Mn replacing Cu at the coincidence interface between the Al-terminated (001) face of θ-phase CuAl2 and a graphene bilayer, solute density one per 1.08 nm², 3:20 coincidence cell, 15° rotation, graphene strained by 3.5% and -0.4% by r2SCAN+rVV10 (remark: not checked against measurements; an idealized interface, with no sites tried inside the graphene) → E_seg^FS, substitutional solute from bulk CuAl2 to the CuAl2 fracture surface (negative = bound) 0.23 eV